DFT results

cubic lanthanum monosulfide (100) grown on cubic gallium phosphide (110) was studied in r2SCAN+rVV10, where its shortest distance across the interface equals 2.81 Å and its interface dipole (ID) equals -3.22 eV.
Within HSE, tetragonal cadmium tin phosphide (100) grown on tetragonal zinc tin phosphide (100), lattice match 2 (remark: not checked against measurements) is found to have a VBM of CdSnP₂ relative to ZnSnP₂ of -0.03 eV and a CBM of CdSnP₂ relative to ZnSnP₂ of -0.55 eV.
B1 terbium monotelluride (100) grown on NaCl-type thorium monophosphide (100) was studied in r2SCAN+rVV10, where its work of separation per unit area equals 0.78 J m⁻², its shortest distance across the interface equals 2.81 Å and its V_CPD equals 0.37 eV.
1L-InSe in contact with vanadium(100) was studied in r2SCAN+rVV10 (remark: the sheet didn't stay whole), where its unrelaxed separation energy per unit area equals 5.061 J m⁻², its interface distance d equals 1.523 Å, its contact work function equals 3.888 eV and its vacuum level change (sheet-covered minus bare surface) equals 1.279 eV.
the Ga₀.₄₃₇₅In₀.₅₆₂₅P–Ga₀.₇₅In₀.₂₅P heterointerface, strained to GaAs (001) was studied in HSE06+SOC, where its CBM of Ga0.75In0.25P relative to Ga0.4375In0.5625P equals 0.140 eV, its VBM of Ga0.4375In0.5625P relative to Ga0.75In0.25P equals -0.056 eV, its calculated band gap of Ga0.4375In0.5625P equals 1.835 eV and its calculated band gap of Ga0.75In0.25P equals 1.919 eV.
Within r2SCAN+rVV10, W5Si3-type pentavanadium trisilicide (100) grown on hexagonal tungsten mononitride (10-10) is found to have a work of separation per unit area of 4.14 J m⁻², a shortest distance across the interface of 1.96 Å and a V_CPD of -1.24 eV.
Within r2SCAN with HSE06 band edges, RuO2 on Si(110) (remark: this method failed its lab check) is found to have a Schottky barrier Φn of -0.08 eV and a Schottky barrier Φp of 1.20 eV.
a ZrSSe/tin diselenide heterobilayer was studied in r2SCAN+rVV10, where its interlayer adhesion energy equals 13.30 meV Å⁻², its interlayer separation equals 3.466 Å and its interfacial dipole shift equals 0.07 eV.